Simulation summary

Ti5SiN8 [F-43m], -1% biaxial strain in the (001) plane | r²SCAN | density 4.372 g/cm³ | mean distance to the nearest neighbour 1.899 Å | shortest distance from Ti to its first shell of neighbours 1.916 Å | longest distance from Ti to its first shell of neighbours 2.107 Å | strain normal to the (001) plane 0.901 %
Sc2AgCu [P4mm] | GGA-PBEsol | density 5.924 g/cm³ | mean distance to the nearest neighbour 2.778 Å | lattice constant a 3.360 Å | lattice constant c 6.486 Å | mean distance from the Sc site to its 14 nearest neighbours 3.135 Å